Computed values

aqueous [SnF6]²⁻ (octahedral, singlet) was studied in B3LYP-D4/C-PCM with 12 explicit outer waters, where its average Sn–F bond length equals 2.005 angstrom, its number of hydrogen bonds donated to outer-sphere water molecules equals 0.00 and its number of hydrogen bonds accepted from outer-sphere water molecules equals 9. gaseous ZrH (name: zirconium monohydride) was studied in ωB97M-V//ωB97X-D3(BJ) (remark: not checked against measurements), where its vertical detachment energy of the anion equals 0.77 eV. Within ωB97M-V//r2SCAN+rVV10, W(CO)6 on fluorinated monoclinic HfO2(-111) with 18.3 F/nm² (molecular adsorption, coverage 0.76 nm⁻²) (remark: not checked against measurements; the surface is metastable, as it has a lower form; a bond of the surface opens) is found to have an adsorption energy, negative when adsorption is favourable of -0.74 eV. A Ga atom (bonded to 5 O; 3.15 Å from the defect) at an O vacancy (charge +2; the missing O was bonded to 3 In and 1 Ga; nearest metals In at 2.1 Å, Ga at 2.1 Å, In at 2.4 Å, In at 2.7 Å and Ga at 3.1 Å) in amorphous In-Ga-O with In:Ga = 2:1 was studied in r2SCAN meta-GGA (remark: such values missed their lab check; a learned potential made the glass), where its ⁷¹Ga quadrupolar coupling constant C_Q equals -22.6 MHz and its EFG tensor asymmetry equals 0.64. Within BEEF-vdW on rescaled rev-vdW-DF2 geometries, O substituting for one Cu atom at a depth of 3.5 Å in Al-terminated θ-CuAl2(001) (O does not stay on-site when relaxed) (remark: the same calculation in rev-vdW-DF2 missed its lab check on pure metals; metastable, as the impurity lies lower away from the site) is found to have an E_sub (O from H2O(g) − H2(g), Cu to Cu(s)) of 0.28 eV. Within ωB97M-V without VV10//ωB97X-D3(BJ), gaseous AlH(SH) (name: hydrido(sulfanyl)aluminium) (remark: not checked against measurements) is found to have a mean static electronic polarisability of 9.11 Å^3. Within r2SCAN meta-GGA, intermetallic ScNi (Pm-3m, cubic) (remark: not checked against measurements) is found to have a Sc s-orbital share of the PDOS at E_F of 9 %, a Sc p contribution to the projected density of states at the Fermi level of 4 %, a PDOS_Sc-d(E_F)/ΣPDOS(E_F) of 40 %, a Ni s-orbital share of the PDOS at E_F of 5 %, a Ni p contribution to the projected density of states at the Fermi level of 8 % and a PDOS_Ni-d(E_F)/ΣPDOS(E_F) of 35 %. Within DFT (PBEsol), intermetallic PtCu3 (Pm-3m, cubic) is found to have a cell length a of 3.667 angstrom. Experimentally, PtCu3 (Pm-3m) has a = 3.682 Å (ordered Cu3Au type).